Simulation summary

We ran DFT-PBEsol on a Pt_Ni center (next to 10 Cu and 2 Ni) in intermetallic Ni5Cu7 (C2/m) (substitution level 1/15) (remark: doubtful: two programs disagree under PBEsol) and found that its net μ_spin per cell is 0.762 μ_B.
When a F_O center in CuK4CsO2Se (P4/mmm) (substitution level 1/8) is calculated with r2SCAN+D3(BJ), the net μ_spin per cell is 1 μ_B and the maximum local spin moment is 0.099 μ_B.
We ran DFT-PBEsol on a Fe_Ge center in Sr2GeO4 (P21/c) (substitution level 1/4) and found that its net μ_spin per cell is 3.999 μ_B and its maximum local spin moment is 2.888 μ_B.
When a neutral Ga vacancy (site 1 of 3) in Ga3BN3P (P3m1) (32-atom cell) is calculated with r2SCAN+SOC (remark: doubtful: the moment doesn't fit the electron count, so bands are partly filled on this k-mesh), the net μ_spin per cell is 1.999 μ_B, the maximum local spin moment is 0.471 μ_B and the largest magnitude of the atomic orbital moment μ_L is 0.000 μ_B.
When a neutral K interstitial in KNiIrCl6 (P312) (27-atom cell) is calculated with DFT-PBEsol, the net μ_spin per cell is 5 μ_B and the maximum local spin moment is 1.296 μ_B.
When a Rh_Cu center in chalcopyrite GaCuS2 (I-42d) (substitution level 1/8) is calculated with revPBE0, the net μ_spin per cell is 2 μ_B and the maximum local spin moment is 1.259 μ_B.
We ran DFT-PBEsol on a vanadium-for-Ni substitution in Cu3Au-type Ni3Pt (substitution level 1/24) (remark: doubtful: two programs disagree under PBEsol) and found that its net μ_spin per cell is 13.97 μ_B.
We ran DFT (LDA) on an As_Ga× center (site 1 of 3) in Ga3In3As2Sb4 (P3m1) (36-atom supercell) (remark: doubtful) and found that its net μ_spin per cell is 0.300 μ_B and its maximum local spin moment is 0.051 μ_B.